CaMgS2O8 [P-3m1] | DFT-PBEsol | shear modulus (Hill average): 39.33 GPa | Young's modulus (Hill average): 101.3 GPa | elastic constant C11: 164.9 GPa | elastic constant C12: 74.65 GPa | elastic constant C13: 41.25 GPa
trigonal InGa4AlN6 [P3m1, no. 156] | GFN1-xTB (tight binding) | shear modulus (Hill average): 46.32 GPa | Young's modulus (Hill average): 119.4 GPa | elastic constant C11: 160.9 GPa | elastic constant C12: 63.86 GPa | elastic constant C13: 52.56 GPa | elastic constant C33: 191.6 GPa
MoZr3Nb2N6 [P-6m2] | PET-MAD-S 1.6 (machine-learned potential) | shear modulus (Hill average): 164.1 GPa | Young's modulus (Hill average): 403.0 GPa | elastic constant C11: 471.1 GPa | elastic constant C12: 156.3 GPa | elastic constant C13: 110.4 GPa | elastic constant C33: 527.1 GPa
cubic Sc6Sn2N [Fm-3m, no. 225] | PET-OMAD-S (machine-learned potential) | shear modulus (Hill average): 45.52 GPa | Young's modulus (Hill average): 115.2 GPa | elastic constant C11: 128.1 GPa | elastic constant C12: 58.42 GPa | elastic constant C44: 54.43 GPa | Poisson's ratio (Hill average): 0.265
trigonal Li3LuAs2 [P-3m1, no. 164] | DFT-PBEsol | shear modulus (Hill average): 50.65 GPa | Young's modulus (Hill average): 118.3 GPa | elastic constant C11: 136.1 GPa | elastic constant C12: 24.70 GPa | elastic constant C13: 23.13 GPa | elastic constant C33: 120.0 GPa
orthorhombic MgCd3S2Te2 [Fmm2, no. 42] | MACE-MPA-0+D3(BJ) (machine-learned potential) | shear modulus (Hill average): 13.07 GPa | Young's modulus (Hill average): 35.94 GPa | highest zone-centre vibration of the computed cell: 317.3 cm⁻¹ | Poisson's ratio (Hill average): 0.375 | longitudinal speed of sound in a polycrystal: 3.675 km/s | transverse speed of sound in a polycrystal: 1.644 km/s
orthorhombic calcium indate [Cmcm, no. 63] | SevenNet-l3i5+D3(BJ) (machine-learned potential) | shear modulus (Hill average): 61.21 GPa | Young's modulus (Hill average): 159.6 GPa | Poisson's ratio (Hill average): 0.303 | longitudinal speed of sound in a polycrystal: 5.932 km/s | transverse speed of sound in a polycrystal: 3.151 km/s | elastic Debye temperature: 447.7 K
IrSnTe [P21/c] | SevenNet-0+D3(BJ) (machine-learned potential) | shear modulus (Hill average): 28.78 GPa | Young's modulus (Hill average): 79.50 GPa | Poisson's ratio (Hill average): 0.381 | longitudinal speed of sound in a polycrystal: 3.696 km/s | transverse speed of sound in a polycrystal: 1.618 km/s | elastic Debye temperature: 193.9 K